Formula, Space group, Case, Method, Remark, Result
Li4Co3OF8, #8, (100) in-plane biaxial strain of +2%, HSE06, -, calculated band gap 3.82 eV
α-LiAlO2, -, (0001) in-plane biaxial strain of +1%, PBE+D3(BJ), -, "strain energy 2.405 meV/atom; average in-plane normal stress (+ tensile, − compressive) 4.779 GPa"
CdZn3S2Se2, #35, "+2.4% biaxial strain in (100), no Poisson relaxation", GGA-PBE, -, calculated band gap 0.94 eV
ordered W0.5Mo0.5O3, #85, "+2.4% biaxial strain in (001), no Poisson relaxation", GGA-PBEsol, doubtful, strain energy 5.066 meV/atom
Mo6GaSb, Pm-3, -, WC, -, DOS within ~0.2 eV of E_F 0.512 states/eV per atom
TaHf4C2N3, #166, "+2.4% biaxial strain in (0001), no Poisson relaxation", TPSS, -, DOS within ~0.2 eV of E_F 0.288 states/eV per atom
InAlGa2S6, #8, "+1.5% [010] uniaxial strain, lateral dimensions fixed", HSE06@PBE, -, calculated lowest direct band-gap energy E_dir 2.443 eV
Cs2KAgF6, #225, -, PET-MAD-S 1.6 (machine-learned potential), -, heat of formation -2.33 eV atom⁻¹
beta-NaS, #194, "+3% biaxial strain in (11-20), no Poisson relaxation", SCAN, -, calculated lowest direct band-gap energy E_dir 1.573 eV
YRe2SiC, Cmcm, +2% biaxial strain in the (001) plane, GGA-PBE, -, cell parameter a 4.025 Å; cell parameter along the b axis 11.11 Å; lattice parameter c 7.139 Å; ρ 10.43 g/cm3; average nearest-neighbor distance ⟨d_NN⟩ 2.217 Å; shortest bond length from Re to its first coordination sphere 1.957 Å
PbGe4Se3Te2, #160, (0001) in-plane biaxial strain of -1.2%, r²SCAN, -, cell parameter a 4.058 Å; lattice parameter c 55.45 Å; ρ 6.235 g/cm3; average nearest-neighbor distance ⟨d_NN⟩ 2.751 Å; shortest bond length from Ge to its first coordination sphere 2.663 Å; distance from germanium to the furthest atom in its first coordination sphere 3.239 Å
Sn8S3Se5, C2/m, -, GGA-PBEsol, doubtful: it includes the strain energy of another functional's geometry, heat of formation -0.45 eV atom⁻¹
CrP2, #191, -, PET-OMat-S (machine-learned potential), not the ground state, minimum optical phonon frequency ω_min at the Γ point (imaginary modes negative) -177.8 cm^-1
Ge3Hf3N8, #174, (0001) in-plane biaxial strain of -3%, GGA-PBE, -, calculated band gap 1.38 eV
GaBPSb, R3m, -, MACE-MPA-0 (machine-learned potential), -, cell volume per atom 19.1 Å^3/atom
TiGe, #216, cell parameters taken from SnGe, GGA-PBE, without LO-TO splitting, top zone-centre optical mode 184 cm^-1
Hf5C2N3, #166, -, PET-MAD-S 1.6 (machine-learned potential), -, cell volume per atom 12.0 Å^3/atom
FeHg2F6, #164, -, PBE+U, -, cell volume per atom 16.6 Å^3/atom
Mn2FePtZn4, #47, uniaxial strain ∥ [100]: +1%, PET-OMat-S (machine-learned potential), -, strain energy 0.612 meV/atom; uniaxial stress σ (positive in tension) 1.386 GPa
TaRu, #166, -, r²SCAN, -, DOS within ~0.2 eV of E_F 0.980 states/eV per atom; average electron speed at the Fermi level 5.008 10⁵ m/s; energy difference ΔE with respect to the P4/mmm phase 313.9 meV/atom
MnCoCl2Br2, #12, -, rVV10, not the ground state, ρ 3.956 g/cm3; average nearest-neighbor distance ⟨d_NN⟩ 2.544 Å; cell parameter a 12.21 Å; cell parameter along the b axis 3.718 Å; lattice parameter c 6.437 Å; interaxial angle β in the conventional cell 97.97 deg
CsRbClI, P4mm, -1.2% biaxial strain in the (001) plane, PBE0@PBE, -, calculated lowest direct band-gap energy E_dir 5.925 eV
Zr3VN4, #221, (001) in-plane biaxial strain of -0.5%, GGA-PBE, -, magnetization M 0.00 Bohr magnetons per atom
ordered InP0.6As0.4, #160, -, GGA-PBEsol, -, cell parameter a 4.216 Å; lattice parameter c 51.65 Å; ρ 5.118 g/cm3; average nearest-neighbor distance ⟨d_NN⟩ 2.564 Å; shortest bond length from P to its first coordination sphere 2.546 Å; distance from phosphorus to the furthest atom in its first coordination sphere 2.567 Å
ScGaN2, R-3m, -, GGA-PBE, -, energy relative to the ordered C2 structure -15.57 meV/atom
ordered SnS0.5Te0.5, #6, -, LDA, -, cell volume per atom 28.3 Å^3/atom
ordered In1.5Ga0.5O3, #146, (0001) in-plane biaxial strain of -1%, HSE06@PBE, -, calculated band gap 2.69 eV
W2Mo2Se7Te, #6, -, GFN1-xTB (tight binding), -, m_h* (harmonic average over directions) 0.775 mₑ
HgCd2Zn2S5, #160, (0001) in-plane biaxial strain of +3%, GGA-PBE, -, cell volume per atom 24.7 Å^3/atom
TiSi, #65, "-4.5% biaxial strain in (001), no Poisson relaxation", LDA, -, DOS within ~0.2 eV of E_F 0.470 states/eV per atom
GaTe, -, "sheet, +6% uniaxial strain in its plane, at right angles to a shortest lattice vector", GGA-PBE, -, calculated band gap 1.03 eV
NiP2GeSe6, #5, -, rev-vdW-DF2, -, heat of formation -0.11 eV atom⁻¹